Computed values

- gaseous Ru(acac), name: (acetylacetonato)ruthenium: ωB97M-V//ωB97X-D3(BJ) (remark: not checked against measurements; not a one-electron transition, so may not be a spectrum's first strong band) vertical photodetachment energy of the anion 0.67 eV
- gaseous (SiMeCl2)2, name: 1,1,2,2-tetrachloro-1,2-dimethyldisilane: CCSD(T)//ωB97X-D3(BJ) (remark: not checked against measurements) vertical photodetachment energy of the anion 1.96 eV
- gaseous AsO2H, name: hydridodioxoarsenic: ωB97M-V//ωB97X-D3(BJ) (remark: not checked against measurements; spin-contaminated) vertical photodetachment energy of the anion 2.99 eV
- gaseous CF3CF=CH2, name: 2,3,3,3-tetrafluoropropene: r2SCAN-D4//ωB97X-D3(BJ) (remark: not checked against measurements; the ion is at best metastable) vertical photodetachment energy of the anion 0.65 eV
- gaseous FeH2(CO), name: carbonyldihydridoiron: CCSD(T)//ωB97X-D3(BJ) (remark: not checked against measurements; spin-contaminated) vertical photodetachment energy of the anion 2.13 eV
- gaseous Ta(OH)2, name: dihydroxotantalum: ωB97M-V//ωB97X-D3(BJ) (remark: not checked against measurements; spin-contaminated) vertical photodetachment energy of the anion 0.54 eV
- gaseous SiF3(NH2), name: aminotrifluorosilane: CCSD(T)//ωB97X-D3(BJ) (remark: not checked against measurements; the ion is at best metastable) vertical photodetachment energy of the anion 1.68 eV
- gaseous (CH2SiCl2)2, name: 1,1,3,3-tetrachloro-1,3-disilacyclobutane: CCSD(T)//ωB97X-D3(BJ) (remark: not checked against measurements) vertical photodetachment energy of the anion 2.76 eV
- gaseous Ta(O)H, name: hydridooxotantalum: r2SCAN-D4//ωB97X-D3(BJ) (remark: not checked against measurements) vertical photodetachment energy of the anion 1.24 eV
- gaseous CoMe(CO)4, name: tetracarbonyl(methyl)cobalt: r2SCAN-D4//ωB97X-D3(BJ) (remark: not checked against measurements) vertical detachment energy of the rearranged anion 2.46 eV
- gaseous CF3OCH3, name: methyl trifluoromethyl ether: ωB97M-V//ωB97X-D3(BJ) (remark: not checked against measurements; spin-contaminated) anion vertical detachment energy (anion consists of loosely bound fragments) 5.41 eV
- gaseous ZrCl(OMe), name: chloro(methoxo)zirconium: PBE0-D3(BJ)//ωB97X-D3(BJ) (remark: not checked against measurements) vertical photodetachment energy of the anion 0.93 eV